At the HSE03 level, KInBr2 (#164) shows a calculated E_gap of 3.29 eV.
According to DFT-PBE, ScTaC2 (P63/mmc) (-1% biaxial strain in the (11-20) plane) has an average volume per atom of 11.6 Å3/atom.
At the DFT-PBEsol level, MgZnSiO4 (#24) (+4.5% shear strain between [010] and [100]) shows a strain energy of 4.484 meV atom⁻¹ and a stress in shear of 2.810 GPa.
According to PET-MAD-S 1.6 (machine-learned potential), NbRe3S4Te4 (R3m) has a compression modulus of 63 GPa.